CuMg2GaS4 (Pmn21) by r2SCAN+rVV10 => magnetic moment 0.00 μ_B/atom
Li<sub>4</sub>GeO<sub>4</sub> (Cmcm) by HSE06 => magnetic moment 0.00 μ_B/atom
Zn<sub>2</sub>HgSe<sub>3</sub> (Imm2) by r2SCAN+rVV10 => magnetic moment 0.00 μ_B/atom
AlRe (P4/nmm) by r2SCAN => magnetic moment 0.00 μ_B/atom
CuGa2AsS2 (I-4m2) by r2SCAN => magnetic moment 0.00 μ_B/atom
Sr2Cu2O5 (Pbam) by r2SCAN => magnetic moment 0.00 μ_B/atom
Fe<sub>3</sub>MgHo<sub>2</sub> (R-3m) by r2SCAN (remark: 4f moments left out) => magnetic moment 0.00 μ_B/atom
Al<sub>2</sub>Ga<sub>4</sub>O<sub>9</sub> (P-3c1) by HSE06 => magnetic moment 0.00 μ_B/atom
gamma-TiAl (P4/mmm) by PBEsol => magnetic moment 0.00 μ_B/atom
Dy2MgS4 (Fd-3m) by r2SCAN (remark: 4f moments left out) => magnetic moment 0.00 μ_B/atom
HfVBr6 (P-31m) by r2SCAN+U => magnetic moment 0.00 μ_B/atom
Ti<sub>8</sub>C<sub>5</sub> (R-3m) by r2SCAN => magnetic moment 0.00 μ_B/atom